A neutral V<sub>Y</sub> center (13-fold site) in Y<sub>9</sub>Al<sub>3</sub>N<sub>2</sub> [P-3m1, trigonal] (periodic cell with 28 atoms) was studied in LDA, where its electronic DOS in a window of about ±0.4 eV centered on the Fermi energy equals 0.683 states/eV per atom.
Fe substituting for Ru in RuB [Immm] (25% Fe) was studied in PBEsol, where its electronic DOS in a window of about ±0.4 eV centered on the Fermi energy equals 0.397 states/eV per atom.
Within r2SCAN-L, a neutral V<sub>Mo</sub> center in W<sub>2</sub>Mo [Cmmm, orthorhombic] (periodic cell with 24 atoms) is found to have an electronic DOS in a window of about ±0.4 eV centered on the Fermi energy of 0.551 states/eV per atom.
filled skutterudite YFe<sub>4</sub>P<sub>12</sub> was studied in HSE06, where its electronic DOS in a window of about ±0.4 eV centered on the Fermi energy equals 0.173 states/eV per atom, its VRH shear modulus G equals 127.0 GPa, its E<sub>Hill</sub> equals 305.5 GPa, its C11 equals 350.8 GPa, its C12 equals 81.75 GPa and its C44 equals 122.2 GPa.
ScZr<sub>3</sub>O [Pm-3m, cubic] was studied in r2SCAN-L, where its electronic DOS in a window of about ±0.4 eV centered on the Fermi energy equals 0.947 states/eV per atom.
A neutral Pd vacancy (next to 12 Pd) in Pd5Si [Cmcm] (36-atom cell) was studied in HSEsol, where its electronic DOS in a window of about ±0.4 eV centered on the Fermi energy equals 0.446 states/eV per atom.
Pd<sub>5</sub>Ni<sub>2</sub> [I4/mmm, tetragonal] was studied in r2SCAN, where its electronic DOS in a window of about ±0.4 eV centered on the Fermi energy equals 1.221 states/eV per atom, its spin polarisation in the vicinity of the Fermi level equals -41.83 % and its largest local magnetic moment (spin contribution) equals 0.851 μB.
A Co<sub>Ni</sub> center in TiNiP [Pnma, orthorhombic] (sublattice concentration 1/8) was studied in HISS, where its electronic DOS in a window of about ±0.4 eV centered on the Fermi energy equals 0.403 states/eV per atom.